Computed values

formula; symmetry; system; theory; remark; lowest thermodynamically stable charge state [e]
germanium; -; Au interstitial; r2SCAN with HSE06 band edges; "a lower state may be missing; the guest may have taken a host atom's site; this method missed its lab check"; -1
alpha-silicon nitride; -; substitutional Cr impurity at the Si site, at the 6c position, 4 × N at ⟨d⟩ = 1.74 Å; DD-RSH-CAM; "a charge may not be stable; a further charge may be stable; the carriers may be the host's own; this method missed its lab check"; -4
2H-tungsten disulphide; -; substitutional Al impurity at the W site; DFT-HSE06; not checked against measurements; -2
BN; F-43m; Co on B's site; DD-RSH-CAM; this method missed its lab check; -1
indium(III) phosphide; -; substitutional Re impurity at the In site; DD-RSH-CAM; -; 0.00
YAG (yttrium aluminum garnet); Ia-3d, No. 230; substitutional C impurity at the Y site; r2SCAN with HSE06 band edges; "the carriers may be the host's own; a charge may not be stable; this method missed its lab check"; -3
ferroelectric LN; -; W interstitial; DFT-HSE06; "a lower state may be missing; a further charge may be stable; this method missed its lab check"; 0.00
trigonal yttrium oxyfluoride; -; substitutional Zr impurity at the Y site; DFT-HSE06; "a charge may not be stable; a further charge may be stable; the carriers may be the host's own; this method missed its lab check"; -3
aluminum nitride; -; Ni interstitial; DD-RSH-CAM; "a lower state may be missing; a charge may not be stable; this method missed its lab check"; -2
C; Fd-3m; La on C's site; DFT-HSE06; not checked against measurements; -1
GaAl7N8; Cm, No. 8; substitutional W impurity at the Ga site, alloy with an ordered atomic arrangement; r2SCAN with HSE06 band edges; a charge may not be stable; -2
monoclinic arsenic selenide; P2_1/c, No. 14; B interstitial; DFT-HSE06; "a lower state may be missing; this method missed its lab check"; -1
tetragonal stannous oxide; -; substitutional C impurity at the O site; r2SCAN+rVV10 with HSE06 band edges; "a charge may not be stable; a further charge may be stable; this method missed its lab check"; -2
CuAu-ordered GaAlAs2; P-4m2; Zr on Al's site, an ordered alloy; DD-RSH-CAM; "a charge may not be stable; this method missed its lab check"; -1
C-type yttria; -; substitutional Sn impurity at the Y site, Wyckoff 8a site, 6-fold coordinated by O, mean neighbour distance 2.28 Å; r2SCAN with HSE06 band edges; "a charge may not be stable; the carriers may be the host's own; this method missed its lab check"; -3
rutile stannic oxide; -; substitutional Rh impurity at the Sn site; DD-RSH-CAM; a further charge may be stable; -1
zinc-blende GaSb; F-43m; W on Ga's site; DFT-HSE06; a charge may not be stable; -1
FeSi-type ruthenium monosilicide; -; Mo interstitial; DFT-HSE06; "a lower state may be missing; a further charge may be stable; this method missed its lab check"; 0.00
3C-SiC; F-43m; Zr on C's site; DFT-HSE06; -; 0.00
2H-molybdenum disulphide; P6_3/mmc, No. 194; substitutional Rh impurity at the Mo site; DD-RSH-CAM; "a charge may not be stable; a lower state may be missing"; -2
rutile (titania); -; substitutional Cr impurity at the Ti site; DD-RSH-CAM; this method missed its lab check; -2
YAl3N4; Cm, No. 8; substitutional O impurity at the N site, ordered alloy, substitution at a 2a site surrounded by 2 aluminum and 2 yttrium atoms, on average 1.99 Å away; r2SCAN with HSE06 band edges; "a further charge may be stable; this method missed its lab check"; 0.00
monoclinic zirconium dioxide; P2_1/c, No. 14; Ru interstitial; DFT-HSE06; "a lower state may be missing; this method missed its lab check"; -2
HfSiO4; I41/amd; interstitial Al; r2SCAN with HSE06 band edges; "a lower state may be missing; the guest may have taken a host atom's site; the carriers may be the host's own; a charge may not be stable"; -3
wurtzite beryllia; -; Cu interstitial; r2SCAN with HSE06 band edges; "a lower state may be missing; the carriers may be the host's own; a further charge may be stable"; -1
2H-tungsten diselenide; -; substitutional Sn impurity at the W site; DD-RSH-CAM; -; -2
HfZrO4; Cmmm; C on Hf's site; DFT-HSE06; a further charge may be stable; -2
Si2ON2; Cmc21; Pt on Si's site; DD-RSH-CAM; -; -4
silicon; -; Fe interstitial; DD-RSH-CAM; "a lower state may be missing; this method missed its lab check"; 0.00
zinc telluride; -; substitutional Ge impurity at the Zn site; r2SCAN+rVV10 with HSE06 band edges; "a charge may not be stable; a further charge may be stable"; -2
zinc-blende GeSi; -; substitutional K impurity at the Si site; DD-RSH-CAM; "a charge may not be stable; a further charge may be stable"; -1
α-Al2O3; R-3c; interstitial Ar; r2SCAN with HSE06 band edges; "the carriers may be the host's own; a lower state may be missing; a charge may not be stable; a further charge may be stable"; -2